Computed values

RhPt3Si4 in Pm was studied in r2SCAN meta-GGA, where its imaginary part of the interband dielectric function at 0.5 eV equals 13, its imaginary part of the interband dielectric function at 0.75 eV equals 5.4, its imaginary part of the interband dielectric function at 1 eV equals 4.6, its imaginary part of the interband dielectric function at 1.25 eV equals 5.9, its imaginary part of the interband dielectric function at 1.5 eV equals 8.7 and its imaginary part of the interband dielectric function at 2 eV equals 13.

Ca2Ni4Sn3Ge in P-4m2 was studied in r2SCAN meta-GGA, where its imaginary part of the interband dielectric function at 0.5 eV equals 99, its imaginary part of the interband dielectric function at 0.75 eV equals 48, its imaginary part of the interband dielectric function at 1 eV equals 29, its imaginary part of the interband dielectric function at 1.25 eV equals 23, its imaginary part of the interband dielectric function at 1.5 eV equals 15 and its imaginary part of the interband dielectric function at 2 eV equals 9.4.

Within r2SCAN meta-GGA, La4CoInBi in Cmcm is found to have an imaginary part of the interband dielectric function at 0.5 eV of 54, an imaginary part of the interband dielectric function at 0.75 eV of 37, an imaginary part of the interband dielectric function at 1 eV of 25, an imaginary part of the interband dielectric function at 1.25 eV of 19, an imaginary part of the interband dielectric function at 1.5 eV of 18 and an imaginary part of the interband dielectric function at 2 eV of 15.

Ga4Al5 in Cmmm was studied in r2SCAN meta-GGA, where its imaginary part of the interband dielectric function at 0.5 eV equals 167, its imaginary part of the interband dielectric function at 0.75 eV equals 102, its imaginary part of the interband dielectric function at 1 eV equals 59, its imaginary part of the interband dielectric function at 1.25 eV equals 60, its imaginary part of the interband dielectric function at 1.5 eV equals 53 and its imaginary part of the interband dielectric function at 2 eV equals 26.

Within r2SCAN meta-GGA, CaPdAu5 in I-4m2 is found to have an imaginary part of the interband dielectric function at 0.5 eV of 25, an imaginary part of the interband dielectric function at 0.75 eV of 34, an imaginary part of the interband dielectric function at 1 eV of 50, an imaginary part of the interband dielectric function at 1.25 eV of 38, an imaginary part of the interband dielectric function at 1.5 eV of 26 and an imaginary part of the interband dielectric function at 2 eV of 17.

Ba2Au4Ga3Sn in P-4m2 was studied in r2SCAN meta-GGA, where its imaginary part of the interband dielectric function at 0.5 eV equals 61, its imaginary part of the interband dielectric function at 0.75 eV equals 49, its imaginary part of the interband dielectric function at 1 eV equals 32, its imaginary part of the interband dielectric function at 1.25 eV equals 28, its imaginary part of the interband dielectric function at 1.5 eV equals 25 and its imaginary part of the interband dielectric function at 2 eV equals 20.

Within r2SCAN meta-GGA, NaCdGe in Imm2 is found to have an imaginary part of the interband dielectric function at 0.5 eV of 8.9, an imaginary part of the interband dielectric function at 0.75 eV of 14, an imaginary part of the interband dielectric function at 1 eV of 15, an imaginary part of the interband dielectric function at 1.25 eV of 14, an imaginary part of the interband dielectric function at 1.5 eV of 13 and an imaginary part of the interband dielectric function at 2 eV of 16.

Within r2SCAN+U, Cr2O3F in Imma is found to have an imaginary part of the interband dielectric function at 3 eV of 1.4 and an imaginary part of the interband dielectric function at 5 eV of 5.2.

Zn5Ga8Al in I-4 was studied in r2SCAN meta-GGA, where its imaginary part of the interband dielectric function at 3 eV equals 13 and its imaginary part of the interband dielectric function at 5 eV equals 2.4.

Ba3PdGa3 in Cmcm was studied in r2SCAN meta-GGA, where its imaginary part of the interband dielectric function at 3 eV equals 12 and its imaginary part of the interband dielectric function at 5 eV equals 4.7.

Ca3LaAu2 in Pmc21 was studied in r2SCAN meta-GGA, where its imaginary part of the interband dielectric function at 3 eV equals 3.5 and its imaginary part of the interband dielectric function at 5 eV equals 4.8.

Within r2SCAN meta-GGA, Ca2AgGa3 in Cm is found to have an imaginary part of the interband dielectric function at 3 eV of 12 and an imaginary part of the interband dielectric function at 5 eV of 4.8.

Within r2SCAN meta-GGA, La2Au3Zn in Fmmm is found to have an imaginary part of the interband dielectric function at 3 eV of 4.6 and an imaginary part of the interband dielectric function at 5 eV of 6.5.

Nb3Cu3C in Fd-3m was studied in r2SCAN meta-GGA, where its imaginary part of the interband dielectric function at 3 eV equals 17 and its imaginary part of the interband dielectric function at 5 eV equals 9.5.

Zn3Ga4Al2 in P3m1 was studied in r2SCAN meta-GGA, where its imaginary part of the interband dielectric function at 0.5 eV equals 255, its imaginary part of the interband dielectric function at 0.75 eV equals 162, its imaginary part of the interband dielectric function at 1 eV equals 93, its imaginary part of the interband dielectric function at 1.25 eV equals 52, its imaginary part of the interband dielectric function at 1.5 eV equals 33 and its imaginary part of the interband dielectric function at 2 eV equals 15.

Mn2TaAl in P4/mmm was studied in r2SCAN meta-GGA, where its imaginary part of the interband dielectric function at 3 eV equals 15 and its imaginary part of the interband dielectric function at 5 eV equals 11.